Computed values

Ni₃Pt [C2/m], -1% uniaxial strain along [010] / SevenNet-0 (machine-learned potential) / elastic strain energy 0.969 meV atom⁻¹ / axial stress under uniaxial loading (tensile positive) -2.652 GPa
IPSn [Cm], +2.25% shear strain between [010] and [001] / r2SCAN / elastic strain energy 0.782 meV atom⁻¹ / shear component of the stress tensor 0.346 GPa
paraelectric LiNbO₃, -3% biaxial strain in the (0001) plane / rev-vdW-DF2 / elastic strain energy 17.53 meV atom⁻¹ / average in-plane stress (tensile positive) -8.946 GPa
O₂Si [P6₂22], -2% biaxial strain in the (0001) plane / PET-OMat-S+D3(BJ) (machine-learned potential) / elastic strain energy 4.798 meV atom⁻¹ / average in-plane stress (tensile positive) -2.748 GPa
InN₂Sc [R3̄m], +1% biaxial strain in the (0001) plane / PET-OMAD-S+D3(BJ) (machine-learned potential) / elastic strain energy 3.108 meV atom⁻¹ / average in-plane stress (tensile positive) 4.212 GPa
Mg3SeTe2 [Imm2], +2.25% biaxial strain in the (010) plane, other dimensions held / LAK / elastic strain energy 9.061 meV atom⁻¹ / average in-plane stress (tensile positive) 1.955 GPa
BiSbSe3 [R3m], -0.5% uniaxial strain along [11-20] / MACE-MPA-0+D3(BJ) (machine-learned potential) / elastic strain energy 0.091 meV atom⁻¹ / axial stress under uniaxial loading (tensile positive) -0.218 GPa
SiGe [Cm], +1.6% biaxial strain in the (010) plane, other dimensions held / Tersoff (force field) / elastic strain energy 7.019 meV atom⁻¹ / average in-plane stress (tensile positive) 3.174 GPa